First-principles data

clean Ru(0001) vs. amorphous SiO2 with 4.1 OH/nm², initial uptake of (1-ethyl-1,4-cyclohexadiene)(ethylbenzene)ruthenium after the inhibitor bis(dimethylamino)dimethylsilane (100 Pa; a layer with a one-molecule gap in each cell wherever it stays), precursor partial pressure 10 Pa by transition-state theory on rev-vdW-DF2//r2SCAN+rVV10 (no better than guessing on published processes) (remark: this method missed its lab check on sticking probabilities; first steps on ideal surfaces, not a film's selectivity; one patch of a glass that a learned potential made; the limits are for a further step that takes 1 s or no time; the reference surface relaxed to a lower form; the slab has a lower form; this approach missed its lab check on selectivity; uptake on Ru(0001) is rough; uptake on SiO2 is rough) → lower bound on the orders of magnitude by which uptake is faster on Ru(0001) than on SiO2 at 150 °C 16.3, lower bound on the orders of magnitude by which uptake is faster on Ru(0001) than on SiO2 at 250 °C 10.8, upper end of the range of log10(rate on Ru(0001) / rate on SiO2) for uptake at 150 °C 23.6, upper end of the range of log10(rate on Ru(0001) / rate on SiO2) for uptake at 250 °C 22.5